Computed values

With HSE06+D3(BJ), we obtain for S3 Se1 Sn1 Ti1 (space group Pm) a ΔH_f of -0.96 eV/atom. With MS2, we obtain for Cu1 Mg1 Pd1 Zr1 (space group F4̄3m) a ΔH_f of -0.41 eV/atom. Calculations on Ca1 Mg5 Se6 (space group C2/m) with PBEsol yield a volume of 21.1 Å³/atom. Calculations on half-Heusler ZrNiGe (biaxially strained by -1.5% in the (001) plane) with PBEsol yield a computed direct band gap of 0.889 eV. Calculations on Ge3 Se1 Sn2 Te4 (space group I4mm) with HSE06 yield a volume of 28.6 Å³/atom. With PET-OMAD-S (machine-learned potential), we obtain for Ag1 Sc1 Se2 (space group P3̄m1) an average κ_L at 300 K of 1.024 W m-1 K-1, a lattice contribution to the thermal conductivity normal to the c axis at 300 K of 1.154 W m-1 K-1, a c-axis lattice thermal conductivity at 300 K of 0.765 W m-1 K-1 and a directionally averaged lattice thermal conductivity at 300 K without isotope scattering of 1.026 W m-1 K-1. With DD-RSH-CAM, we obtain for Cl6 Cu2 In1 Tl1 (space group R3̄) a computed bandgap energy of 4.69 eV. With r2SCAN, we obtain for Sc2TiAlN (space group P4/mmm) a room-temperature resistivity of 35.1 uOhm cm. Calculations on Mo3ZrSe8 (space group P-3m1) (on the lattice of Hf3ZrSe8) with HSE06 yield a density of states N(E) averaged over approximately E_F ± 0.4 eV of 0.391 states/eV per atom, a DOS spin polarization near E_F of 95.58 % and a largest on-site spin moment of 2.092 Bohr magnetons. With vdW-DF-C09, we obtain for Ir1 Li1 Nb1 (space group P6̄2m) (remark: doubtful: it includes the strain energy of another functional's geometry) a ΔH_f of -0.18 eV/atom. With r2SCAN, we obtain for Al1 Ga1 In2 P4 (space group Pm) (-1% [010] uniaxial strain) a strain energy of 0.809 meV/atom and a uniaxial normal stress (compression negative) of -1.132 GPa. Calculations on Fe3 N2 (space group I4/mmm) (+1.5% strain along the [100] axis, no transverse cell relaxation) with PBEsol (remark: not the ground state) yield a net magnetization of 0.00 μ_B/atom. With HSE12s+SOC, we obtain for Cs2 Pt1 S2 (space group Immm) a volume of 29.1 Å³/atom. With rVV10, we obtain for Se1 Sn3 Te5 Zn3 (space group Cm) a B_0 of 25 GPa. With PBEsol0, we obtain for Hg3 Pb1 Se2 Te2 (space group Cm) a computed bandgap energy of 1.36 eV. Calculations on ZrTa2Nb3 (space group P4/mmm) with r2SCAN yield a ΔH_f of 0.05 eV/atom. Calculations on Ru2Cu (space group R32) with r2SCAN yield a ρ × λ parallel to the c axis of 9.503 10⁻¹⁶ Ω m². Calculations on Al3 N4 Sc1 (space group R3m) (+1.5% biaxial (0001) strain at constant perpendicular cell length) with HSEsol yield a computed bandgap energy of 4.07 eV. With HSE06, we obtain for O2 Ti1 (space group Ibam) (remark: doubtful: it includes the strain energy of another functional's geometry) a ΔH_f of -3.15 eV/atom. As measured, O2 Ti1 (phase not stated) has a formation enthalpy of -944.7 kJ/mol (from enthalpy of combustion of the metal). With PBEsol, we obtain for V2CGe (space group P63/mmc) a volume of 11.5 Å³/atom. Calculations on Cs2SeS2 (space group Cmc21) with HSE06 yield a directionally averaged hole effective mass (harmonic mean) of 3.703 m₀. With LDA, we obtain for Be1 Br5 Cs1 Mg1 (space group P1) (using the CsMgBeCl₅ cell parameters) a computed direct band gap of 4.112 eV. Calculations on Hf2 S1 Se5 Zr1 (space group Cm) (+2% biaxial (001) strain at constant perpendicular cell length) with r2SCAN yield a computed direct band gap of 1.678 eV. With r2SCAN, we obtain for TaNb2W3 (space group P4/mmm) a lowest optical phonon frequency at Γ (imaginary shown as negative) of 67.45 cm^-1.